{"compound": "Ga4Ru5Mn", "space_group": "#123", "method": "DFT-r2SCAN", "average atomic basin volume of manganese from Bader analysis [Å³]": 9.9, "average atomic basin volume of ruthenium from Bader analysis [Å³]": 16.2, "average atomic basin volume of gallium from Bader analysis [Å³]": 10.8}
{"compound": "InAu6Sr12", "space_group": "#204", "method": "DFT-r2SCAN", "zz component of the Sr electric-field-gradient tensor in its principal axis system [×10²¹ V/m²]": 2.98, "EFG asymmetry parameter η at the Sr site": 0.85, "magnitude of CQ(Sr) [MHz]": 22.0, "highest zero-field quadrupole resonance frequency of the Sr nuclei [MHz]": 3.44, "zz component of the In electric-field-gradient tensor in its principal axis system [×10²¹ V/m²]": 0.00}
{"compound": "La5Al", "space_group": "Cmmm", "method": "DFT-r2SCAN", "lanthanum 5d density of states at the Fermi energy per eV per lanthanum atom": 1.07, "lanthanum 4f density of states at the Fermi energy per eV per lanthanum atom": 0.13, "aluminum 3p density of states at the Fermi energy per eV per aluminum atom": 0.42}
{"compound": "Al6CuLa", "space_group": "#123", "method": "DFT-r2SCAN", "aluminum 3p occupation number per atom": 2.2, "normalized first moment of the occupied Al 3p projected density of states about EF [eV]": -3.60}
{"compound": "Zn4Pd4Hf3", "space_group": "#71", "method": "DFT-r2SCAN", "hafnium 5d density of states at the Fermi energy per eV per hafnium atom": 1.19, "palladium 4d density of states at the Fermi energy per eV per palladium atom": 0.27, "zinc 3d density of states at the Fermi energy per eV per zinc atom": 0.011}
{"compound": "V2PtCaO8", "space_group": "#164", "method": "DFT-r2SCAN", "in-plane (ab) hole effective mass [m_e]": 1.9, "hole effective mass along the c axis [m_e]": 2.9}
{"compound": "ZnMo2Ti3", "space_group": "#65", "method": "DFT-r2SCAN", "lightness in the CIE L*a*b* color space": 81, "a* coordinate in CIELAB color space": -3, "b* value": 2, "C*": 4}
{"compound": "Lu2CaO4", "space_group": "#63", "method": "DFT-r2SCAN", "average atomic basin volume of calcium from Bader analysis [Å³]": 11.8, "average atomic basin volume of lutetium from Bader analysis [Å³]": 11.8, "average atomic basin volume of oxygen from Bader analysis [Å³]": 14.5}
{"compound": "Ba3Al3N5", "space_group": "P-1", "method": "DFT-r2SCAN", "mh* (12° from c) [m_e]": 0.80, "effective hole mass along a direction 8° from the a axis [m_e]": 3.0, "effective hole mass at 9 degrees from the direction perpendicular to the a–c plane [m_e]": 8.0}
{"compound": "ordered BaAu2Ga1.5Al0.5", "space_group": "#115", "method": "DFT-r2SCAN", "plasma frequency [eV]": 4.28, "vF,rms [×10⁵ m/s]": 5.49, "product of electrical resistivity ρ and carrier mean free path λ [×10⁻¹⁶ Ω m²]": 15.9, "minimum plasma frequency [eV]": 3.53, "maximum plasma energy ħω_p [eV]": 4.61, "figure of merit ρλ along the optimal transport axis [×10⁻¹⁶ Ω m²]": 12.6}
{"compound": "C14H12CdO7", "space_group": "#46", "method": "r2SCAN+rVV10", "effective mass of electrons along the crystallographic b axis [m_e]": 5.7, "c-axis electron effective mass [m_e]": 9.2, "me* along a [m_e]": 9.7}
{"compound": "AuCu14Ni", "space_group": "#38", "method": "DFT-r2SCAN", "plasma frequency [eV]": 6.54, "vF,rms [×10⁵ m/s]": 7.58, "product of electrical resistivity ρ and carrier mean free path λ [×10⁻¹⁶ Ω m²]": 9.36, "minimum plasma frequency [eV]": 5.93, "maximum plasma energy ħω_p [eV]": 7.04, "figure of merit ρλ along the optimal transport axis [×10⁻¹⁶ Ω m²]": 8.58}